tetragonal CoW<sub>4</sub>Ta<sub>5</sub> (#123) by PBEsol → density of states within about 0.2 eV of the Fermi energy 0.659 states/eV per atom, G<sub>VRH</sub> 83.51 GPa, Young's modulus (Voigt–Reuss–Hill average) 226.1 GPa, elastic stiffness constant C<sub>11</sub> 395.9 GPa, elastic stiffness constant C<sub>12</sub> 203.7 GPa, elastic stiffness constant C<sub>13</sub> 178.7 GPa
monoclinic RuSr<sub>3</sub>O<sub>6</sub> (#12) by r²SCAN → density of states within about 0.2 eV of the Fermi energy 0.441 states/eV per atom, degree of spin polarisation around E<sub>F</sub> 100 %, max. atomic spin moment m<sub>s</sub> 1.443 μ_B
hexagonal CS<sub>2</sub> (#194), external pressure of 1.5 GPa by r2SCAN+D3(BJ) → density of states within about 0.2 eV of the Fermi energy 0.558 states/eV per atom, enthalpy with the P42/mnm phase taken as zero 1431 meV per atom
cubic AlPt<sub>2</sub>Ti (#225) by HSE06 → density of states within about 0.2 eV of the Fermi energy 0.596 states/eV per atom, avg. Fermi velocity v<sub>F</sub> 5.267 10⁵ m/s
tetragonal AgZn<sub>2</sub>Au (#123) by HSE06 → density of states within about 0.2 eV of the Fermi energy 0.190 states/eV per atom, avg. Fermi velocity v<sub>F</sub> 16.55 10⁵ m/s
tetragonal MoNbF<sub>6</sub> (#123) by PBEsol (remark: doubtful: the cell isn't fully relaxed) → density of states within about 0.2 eV of the Fermi energy 0.861 states/eV per atom, degree of spin polarisation around E<sub>F</sub> 22.30 %, max. atomic spin moment m<sub>s</sub> 0.565 μ_B
tetragonal PdMg<sub>2</sub>H<sub>4</sub> (#139) by rSCAN → density of states within about 0.2 eV of the Fermi energy 0.108 states/eV per atom
orthorhombic AlPd (#63) by r²SCAN → density of states within about 0.2 eV of the Fermi energy 0.352 states/eV per atom, avg. Fermi velocity v<sub>F</sub> 8.249 10⁵ m/s